Computed values

GePb2Te3 in No. 164 (at 2 GPa) was studied in DFT (PBEsol) (remark: without LO-TO splitting), where its maximum zone-center phonon frequency (no LO-TO splitting) equals 148 cm^-1.

Within DFT (PBEsol), Cu3Nb in No. 194 (remark: without LO-TO splitting) is found to have a maximum zone-center phonon frequency (no LO-TO splitting) of 250 cm^-1.

Within PET-OMat-S (machine-learned potential), CaNiCu2 in R3m (remark: without LO-TO splitting) is found to have a maximum zone-center phonon frequency (no LO-TO splitting) of 257 cm^-1.

Within DFT (PBEsol), Ni2ScZr in No. 123 (remark: without LO-TO splitting) is found to have a maximum zone-center phonon frequency (no LO-TO splitting) of 264 cm^-1.

Co3Fe2Pd in No. 99 (using the Fe2Co3Ni cell parameters) was studied in SevenNet-0 (machine-learned potential) (remark: without LO-TO splitting), where its maximum zone-center phonon frequency (no LO-TO splitting) equals 289 cm^-1.

N8Si3Sn3 in No. 166 was studied in HSE06 hybrid DFT (remark: without LO-TO splitting), where its maximum zone-center phonon frequency (no LO-TO splitting) equals 899 cm^-1.

MgS4Zn3 in No. 156 was studied in DFT (PBEsol) (remark: without LO-TO splitting), where its maximum zone-center phonon frequency (no LO-TO splitting) equals 389 cm^-1.

GaInPSb in No. 156 (+6.75% shear, axes [0001] and [1-100]) was studied in PBEsol+D3 (remark: without LO-TO splitting), where its maximum zone-center phonon frequency (no LO-TO splitting) equals 334 cm^-1.

Within DFT (PBEsol), Hf2MgPd3 in No. 123 (remark: without LO-TO splitting) is found to have a maximum zone-center phonon frequency (no LO-TO splitting) of 265 cm^-1.

Ge2HfO8Ti in No. 82 (at 4 GPa) was studied in r2SCAN meta-GGA (remark: without LO-TO splitting), where its maximum zone-center phonon frequency (no LO-TO splitting) equals 822 cm^-1.

Within r²SCAN+rVV10, S6Sn2Ti in No. 12 (using the Sn2TiSe6 cell parameters) (remark: without LO-TO splitting) is found to have a maximum zone-center phonon frequency (no LO-TO splitting) of 318 cm^-1.

Within r²SCAN+D4, BaO4Sr in No. 65 ((100) biaxial strain, ε = +0.5%) (remark: without LO-TO splitting) is found to have a maximum zone-center phonon frequency (no LO-TO splitting) of 926 cm^-1.

Within DFT (PBEsol), Bi2GeO5 in No. 36 ((100) biaxial strain, ε = +1.5%) (remark: without LO-TO splitting) is found to have a maximum zone-center phonon frequency (no LO-TO splitting) of 801 cm^-1.

SiV5 in No. 65 was studied in PET-MAD-S 1.6 (machine-learned potential) (remark: without LO-TO splitting), where its maximum zone-center phonon frequency (no LO-TO splitting) equals 380 cm^-1.

Within MACE-MPA-0 (machine-learned potential), Cr3V2 in No. 139 (under biaxial strain of +1% in the (110) plane, other dimensions fixed) (remark: without LO-TO splitting) is found to have a maximum zone-center phonon frequency (no LO-TO splitting) of 303 cm^-1.

GaScSiZn in No. 47 was studied in DFT (PBEsol) (remark: without LO-TO splitting), where its maximum zone-center phonon frequency (no LO-TO splitting) equals 327 cm^-1.